ωB97M-V//ωB97X-D3(BJ) gives the capture of a free electron by vapor-phase Ti(NH2)4 with dissociation to Ti(NH2)3⁻ + NH2 (remark: not checked against measurements; a ground state's spin is unsure; spin-contaminated) a thermodynamic threshold energy at 0 K of 3.66 eV. ωB97M-V//ωB97X-D3(BJ) predicts that the gas-phase dissociative ionization e⁻ + ZrCp2Me → ZrCpMe + Cp⁺ + 2 e⁻ (remark: not checked against measurements) has a thermodynamic threshold energy at 0 K of 13.09 eV. PBE0-D3(BJ)//ωB97X-D3(BJ) predicts that the gas-phase dissociative electron attachment e⁻ + TiCpF → TiF + Cp⁻ (remark: not checked against measurements) has a thermodynamic threshold energy at 0 K of 2.60 eV. ωB97M-V//ωB97X-D3(BJ) gives the gas-phase ion-pair formation e⁻ + Se(CF3) → Se⁻ + CF3⁺ + e⁻ (remark: not checked against measurements) a thermodynamic threshold energy at 0 K of 9.61 eV. ωB97M-V//ωB97X-D3(BJ) gives the gas-phase dissociative electron attachment e⁻ + MgCpH → MgCp⁻ + H (remark: not checked against measurements) a thermodynamic threshold energy at 0 K of 2.10 eV. r²SCAN-D4//ωB97X-D3(BJ) gives the formation of GaH3⁻ and neutral GaH3 by DEA to gaseous [GaH3]2 (remark: not checked against measurements) a thermodynamic threshold energy at 0 K of 0.73 eV. ωB97M-V//ωB97X-D3(BJ) predicts that the gas-phase dissociative electron attachment e⁻ + Mo(NtBu)(NMe2)2 → Mo(NtBu)(NMe2)⁻ + NMe2 (remark: not checked against measurements; a ground state's spin is unsure) has a thermodynamic threshold energy at 0 K of 2.24 eV. B2GP-PLYP-D3(BJ)//ωB97X-D3(BJ) gives the gas-phase dissociative ionization e⁻ + Ir(EtCp)(C2H4) → Ir(C2H4)⁺ + EtCp + 2 e⁻ (remark: not checked against measurements) a thermodynamic threshold energy at 0 K of 11.85 eV. B2GP-PLYP-D3(BJ)//ωB97X-D3(BJ) gives the SiCl2⁻ + H dissociation channel of electron attachment to an isolated SiHCl2 molecule (remark: not checked against measurements) a thermodynamic threshold energy at 0 K of 0.82 eV. PBE0-D3(BJ)//ωB97X-D3(BJ) predicts that the gas-phase dissociative electron attachment e⁻ + InCl2(NMe3) → InCl2⁻ + NMe3 (remark: not checked against measurements) has a thermodynamic threshold energy at 0 K of -2.11 eV. r²SCAN-D4//ωB97X-D3(BJ) gives the gas-phase ion-pair formation e⁻ + GaMe(CF3) → Ga(CF3)⁺ + CH3⁻ + e⁻ (remark: not checked against measurements) a thermodynamic threshold energy at 0 K of 9.86 eV. r²SCAN-D4//ωB97X-D3(BJ) gives the gas-phase dissociative electron attachment e⁻ + SiMe3(OtBu) → SiMe2(OtBu)⁻ + CH3 (remark: not checked against measurements) a thermodynamic threshold energy at 0 K of 2.82 eV. PBE0-D3(BJ)//ωB97X-D3(BJ) predicts that the gas-phase dissociative electron attachment e⁻ + GeMe3(O2CH) → GeMe2(O2CH) + CH3⁻ (remark: not checked against measurements) has a thermodynamic threshold energy at 0 K of 3.47 eV. CCSD(T)//ωB97X-D3(BJ) predicts that the gas-phase dissociative ionization e⁻ + Se(OMe) → Se + OCH3⁺ (rearranged) + 2 e⁻ (remark: not checked against measurements) has a thermodynamic threshold energy at 0 K of 9.51 eV. ωB97M-V//ωB97X-D3(BJ) predicts that the gas-phase ion-pair formation e⁻ + Mo(NtBu)2(OH)2 → Mo(NtBu)2(OH)⁺ + OH⁻ + e⁻ (remark: not checked against measurements) has a thermodynamic threshold energy at 0 K of 9.69 eV. PBE0-D3(BJ)//ωB97X-D3(BJ) predicts that the gas-phase dissociative ionization e⁻ + ZnMe(NEtMe) → ZnMe + NEtMe⁺ (rearranged) + 2 e⁻ (remark: not checked against measurements) has a thermodynamic threshold energy at 0 K of 8.12 eV. r²SCAN-D4//ωB97X-D3(BJ) predicts that the gas-phase dissociative electron attachment e⁻ + Ni(CO)3(NMe3) → Ni(CO)2(NMe3)⁻ + CO (remark: not checked against measurements; the double hybrid and the other functionals disagree) has a thermodynamic threshold energy at 0 K of 1.21 eV. ωB97M-V//ωB97X-D3(BJ) gives the gas-phase dissociative ionization e⁻ + IrH(CO) → Ir(CO)⁺ + H + 2 e⁻ (remark: not checked against measurements; unsure, as CCSD(T) disagrees; includes a large, rough spin-orbit shift) a thermodynamic threshold energy at 0 K of 11.04 eV. B2GP-PLYP-D3(BJ)//ωB97X-D3(BJ) predicts that the gas-phase ion-pair formation e⁻ + SnH3(NHtBu) → SnH2(NHtBu)⁺ + H⁻ + e⁻ (remark: not checked against measurements) has a thermodynamic threshold energy at 0 K of 8.92 eV. PBE0-D3(BJ)//ωB97X-D3(BJ) predicts that the reaction W(CO)4(PH3)(g) + e⁻ → W(CO)4⁻(g) + PH3⁺(g) + e⁻ (remark: not checked against measurements) has a thermodynamic threshold energy at 0 K of 9.37 eV. ωB97M-V//ωB97X-D3(BJ) predicts that the gas-phase ion-pair formation e⁻ + SeCl(NHMe) → Se(NHMe)⁺ + Cl⁻ + e⁻ (remark: not checked against measurements) has a thermodynamic threshold energy at 0 K of 7.08 eV. PBE0-D3(BJ)//ωB97X-D3(BJ) predicts that gas-phase negative ion formation via e⁻ + SiFBrI → SiBrI + F⁻ (remark: not checked against measurements) has a thermodynamic threshold energy at 0 K of 1.44 eV. ωB97M-V//ωB97X-D3(BJ) predicts that the gas-phase ion-pair formation e⁻ + AlMe2(SH) → AlMe2⁺ + SH⁻ + e⁻ (remark: not checked against measurements) has a thermodynamic threshold energy at 0 K of 8.01 eV. PBE0-D3(BJ)//ωB97X-D3(BJ) predicts that the Ru(CO)⁺ + NH3 + 2e⁻ channel in electron ionization of gas-phase Ru(CO)(NH3) (remark: not checked against measurements) has a thermodynamic threshold energy at 0 K of 8.81 eV.